First-principles data

Within HSE06 hybrid DFT, NpBr₃ (neptunium tribromide) in #176 (under biaxial strain of +2.4% in the (0001) plane) is found to have a largest spin moment on one atom of 3.835 μB, an energy relative to the unstrained cell of 2.902 meV/atom and a mean in-plane stress, positive in tension of 0.583 GPa.

Within DFT (PBEsol), Fe2BiSbO8 in Immm is found to have a largest spin moment on one atom of 1.798 μB and a density of states within about 0.4 eV of the Fermi level of 0.421 states/eV per atom.